gas-phase dissociation CoCl(tmeda) → CoCl + tmeda, tmeda: tetramethylethylenediamine / B2GP-PLYP-D3(BJ)//ωB97X-D3(BJ) (remark: not checked against measurements; the double hybrid and the other functionals disagree; spin-contaminated; an electronic state is unsure) / BDE at 0 K: 3.01 eV
single Ru adatom on a free-standing pristine 1T-HfS<sub>2</sub> monolayer / RPBE on r2SCAN+rVV10 geometries (remark: not checked against measurements; assumes that the spin changes freely) / E<sub>b</sub> for penetration through the sheet, from the landing site: 2.28 eV